CH3CH2CH2N(CH3)CH3/NiSi(010) (Ni/Si-terminated, axis convention b < a < c); rev-vdW-DF2 (remark: this method missed its lab check on binding energies); harmonic free energy of adsorption at 10 Pa (200 °C) 0.13 eV; harmonic free energy of adsorption at 10 Pa (300 °C) 0.41 eV; harmonic free energy of adsorption at 10 Pa (400 °C) 0.68 eV
SiBr3I/HfSi(210) adsorption system (Si-terminated surface, crystal axes chosen so that b < c < a); optB88-vdW//rev-vdW-DF2 (remark: the same calculation in rev-vdW-DF2 missed its lab check on binding energies; an adsorbate has partly split; a pose with a barely broken bond is lower; some starts fell apart, so it may be short-lived); harmonic free energy of adsorption at 10 Pa (200 °C) -1.45 eV; harmonic free energy of adsorption at 10 Pa (300 °C) -1.21 eV; harmonic free energy of adsorption at 10 Pa (400 °C) -0.97 eV
chlorine adatom on the (110) face of RuAl with both aluminum and ruthenium in the terminating layer; optB88-vdW//rev-vdW-DF2 (remark: the same calculation in rev-vdW-DF2 missed its lab check on binding energies); harmonic free energy of adsorption at 10 Pa (200 °C) -2.64 eV; harmonic free energy of adsorption at 10 Pa (300 °C) -2.43 eV; harmonic free energy of adsorption at 10 Pa (400 °C) -2.22 eV
Hacac adsorbed on Rh(100), Hacac: acetylacetone (enol); rev-vdW-DF2 (remark: this method missed its lab check on binding energies); harmonic free energy of adsorption at 10 Pa (200 °C) -0.65 eV; harmonic free energy of adsorption at 10 Pa (300 °C) -0.33 eV; harmonic free energy of adsorption at 10 Pa (400 °C) -0.02 eV
ZrCl4 adsorbed on Al-terminated D023-ZrAl3(110); rev-vdW-DF2 (remark: this method missed its lab check on binding energies); harmonic free energy of adsorption at 10 Pa (200 °C) -1.07 eV; harmonic free energy of adsorption at 10 Pa (300 °C) -0.80 eV; harmonic free energy of adsorption at 10 Pa (400 °C) -0.53 eV
Mo(C6H6)2 on Si-terminated hexagonal MoSi2(10-11); rev-vdW-DF2 (remark: this method missed its lab check on binding energies); harmonic free energy of adsorption at 10 Pa (200 °C) 0.08 eV
Cu(P(CH3)3)(acac) adsorbed on Al/Cu-terminated η2-CuAl(001) (axes b < c < a), acac: acetylacetonate; RPBE//rev-vdW-DF2 (remark: the same calculation in rev-vdW-DF2 missed its lab check on binding energies); harmonic free energy of adsorption at 10 Pa (200 °C) 0.13 eV; harmonic free energy of adsorption at 10 Pa (300 °C) 0.43 eV; harmonic free energy of adsorption at 10 Pa (400 °C) 0.72 eV
NO adsorbed on the Si/Ti termination of Ti5Si3(0001); r2SCAN+rVV10//rev-vdW-DF2 (remark: the same calculation in rev-vdW-DF2 missed its lab check on binding energies; run without spin, with rev-vdW-DF2's change with spin added; the program warned about an electronic state); harmonic free energy of adsorption at 10 Pa (200 °C) -3.57 eV; harmonic free energy of adsorption at 10 Pa (300 °C) -3.32 eV; harmonic free energy of adsorption at 10 Pa (400 °C) -3.06 eV
CH3NCH2_ads on platinum (111); r2SCAN+rVV10//rev-vdW-DF2 (remark: the same calculation in rev-vdW-DF2 missed its lab check on binding energies); harmonic free energy of adsorption at 10 Pa (200 °C) -0.58 eV; harmonic free energy of adsorption at 10 Pa (300 °C) -0.29 eV; harmonic free energy of adsorption at 10 Pa (400 °C) -0.01 eV
Al(N(CH3)2)2(Me-amd) adsorbed on Al/Sc-terminated Al3Sc(111), Me-amd: N,N'-dimethylacetamidinate; optB88-vdW//rev-vdW-DF2 (remark: the same calculation in rev-vdW-DF2 missed its lab check on binding energies); harmonic free energy of adsorption at 10 Pa (200 °C) -0.25 eV; harmonic free energy of adsorption at 10 Pa (300 °C) 0.09 eV
COD* on Ir(100), cod: 1,5-cyclooctadiene; rev-vdW-DF2 (remark: this method missed its lab check on binding energies); harmonic free energy of adsorption at 10 Pa (200 °C) -1.43 eV; harmonic free energy of adsorption at 10 Pa (300 °C) -1.13 eV; harmonic free energy of adsorption at 10 Pa (400 °C) -0.83 eV
AlH2(dmap) adsorbed on Al/Cu-terminated θ-CuAl2(101), dmap: 1-dimethylamino-2-propoxide; RPBE//rev-vdW-DF2 (remark: the same calculation in rev-vdW-DF2 missed its lab check on binding energies; a bond is so stretched that an adsorbate may be little more than its pieces); harmonic free energy of adsorption at 10 Pa (200 °C) 0.78 eV; harmonic free energy of adsorption at 10 Pa (300 °C) 1.07 eV; harmonic free energy of adsorption at 10 Pa (400 °C) 1.35 eV
Al(Me-amd)(CH3)2 on the Co(0001) slab, Me-amd: N,N'-dimethylacetamidinate; rev-vdW-DF2 (remark: this method missed its lab check on binding energies); harmonic free energy of adsorption at 10 Pa (200 °C) -0.03 eV
HfCp2Cl2 adsorbed on Hf/N-terminated HfN(100); RPBE//rev-vdW-DF2 (remark: the same calculation in rev-vdW-DF2 missed its lab check on binding energies); harmonic free energy of adsorption at 10 Pa (200 °C) 0.73 eV; harmonic free energy of adsorption at 10 Pa (300 °C) 1.00 eV; harmonic free energy of adsorption at 10 Pa (400 °C) 1.26 eV
Al(EtCp)Cl2 adsorbed on Al-terminated Ni2Al3(10-11); rev-vdW-DF2 (remark: this method missed its lab check on binding energies); harmonic free energy of adsorption at 10 Pa (200 °C) -1.21 eV; harmonic free energy of adsorption at 10 Pa (300 °C) -0.94 eV; harmonic free energy of adsorption at 10 Pa (400 °C) -0.68 eV
CO/NiAl(100) (Al-terminated); optB88-vdW//rev-vdW-DF2 (remark: the same calculation in rev-vdW-DF2 missed its lab check on binding energies); harmonic free energy of adsorption at 10 Pa (200 °C) -0.61 eV; harmonic free energy of adsorption at 10 Pa (300 °C) -0.35 eV; harmonic free energy of adsorption at 10 Pa (400 °C) -0.10 eV
SiBr3N(CH3)2* on TiSi2(131) (C54 phase, Si/Ti termination, cell with a < b < c); optB88-vdW//rev-vdW-DF2 (remark: the same calculation in rev-vdW-DF2 missed its lab check on binding energies; some starts fell apart, so it may be short-lived); harmonic free energy of adsorption at 10 Pa (200 °C) -0.09 eV; harmonic free energy of adsorption at 10 Pa (300 °C) 0.19 eV; harmonic free energy of adsorption at 10 Pa (400 °C) 0.47 eV
CH3NCH2 adsorbed on the Co/Si termination of CoSi2(110); r2SCAN+rVV10//rev-vdW-DF2 (remark: the same calculation in rev-vdW-DF2 missed its lab check on binding energies); harmonic free energy of adsorption at 10 Pa (200 °C) -0.75 eV; harmonic free energy of adsorption at 10 Pa (300 °C) -0.49 eV; harmonic free energy of adsorption at 10 Pa (400 °C) -0.22 eV
NiCl2_ads on nickel (111); optB88-vdW//rev-vdW-DF2 (remark: the same calculation in rev-vdW-DF2 missed its lab check on binding energies); harmonic free energy of adsorption at 10 Pa (200 °C) -1.87 eV; harmonic free energy of adsorption at 10 Pa (300 °C) -1.62 eV; harmonic free energy of adsorption at 10 Pa (400 °C) -1.37 eV
AlH2(N,N'-dimethylacetamidinate) adsorbed on Cu(111), Me-amd: N,N'-dimethylacetamidinate; r2SCAN+rVV10//rev-vdW-DF2 (remark: the same calculation in rev-vdW-DF2 missed its lab check on binding energies; some starts fell apart, so it may be short-lived); harmonic free energy of adsorption at 10 Pa (200 °C) -0.19 eV; harmonic free energy of adsorption at 10 Pa (300 °C) 0.12 eV; harmonic free energy of adsorption at 10 Pa (400 °C) 0.43 eV
Co(acac)2 adsorbed on Al/Co-terminated CoAl(110), acac: acetylacetonate; r2SCAN+rVV10//rev-vdW-DF2 (remark: the same calculation in rev-vdW-DF2 missed its lab check on binding energies; the energy of spin polarization is rev-vdW-DF2's; the program warned about an electronic state; may be bound too weakly, as this method favours another spin; the slab's lower magnetic state isn't used); harmonic free energy of adsorption at 10 Pa (200 °C) -1.61 eV; harmonic free energy of adsorption at 10 Pa (300 °C) -1.22 eV; harmonic free energy of adsorption at 10 Pa (400 °C) -0.84 eV
SiHF3 adsorbed on Si-terminated ZrSi2(021) (axes c < a < b); optB88-vdW//rev-vdW-DF2 (remark: the same calculation in rev-vdW-DF2 missed its lab check on binding energies); harmonic free energy of adsorption at 10 Pa (200 °C) 0.82 eV; harmonic free energy of adsorption at 10 Pa (300 °C) 1.03 eV; harmonic free energy of adsorption at 10 Pa (400 °C) 1.24 eV
Mo(PhEt)2 adsorbed on Mo(111), PhEt: ethylbenzene; optB88-vdW//rev-vdW-DF2 (remark: the same calculation in rev-vdW-DF2 missed its lab check on binding energies; an adsorbate's ring lies on the surface, and has nearly left its metal; some starts fell apart, so it may be short-lived); harmonic free energy of adsorption at 10 Pa (200 °C) -1.35 eV; harmonic free energy of adsorption at 10 Pa (300 °C) -1.06 eV; harmonic free energy of adsorption at 10 Pa (400 °C) -0.78 eV
CH3Br_ads on tungsten (110); optB88-vdW//rev-vdW-DF2 (remark: the same calculation in rev-vdW-DF2 missed its lab check on binding energies); harmonic free energy of adsorption at 10 Pa (200 °C) 0.28 eV; harmonic free energy of adsorption at 10 Pa (300 °C) 0.50 eV; harmonic free energy of adsorption at 10 Pa (400 °C) 0.72 eV